Calculated properties

DFT-r2SCAN gives W2Si (Fddd) a volume per atom of 14.4 Å³/atom.